Calculated properties

When ZrCl4 adsorbed on a full inhibitor layer of butanethiol (bound by BuSH + OH* → C4H9S* + H2O; 3.3 per nm²), less one molecule per cell, on amorphous HfO$_{2}$ surface with an OH density of 6.7 nm⁻² (1.19 nm² periodic slab, gas held at 10 Pa) is calculated with transition-state theory on HSE06-D3(BJ)//r2SCAN+rVV10 (remark: not checked against measurements; one patch of a glass that a learned potential made; with estimated vibrations), the log10(θ) at adsorption-desorption equilibrium for the intact molecule, 250 °C, reactions ignored is 0.0.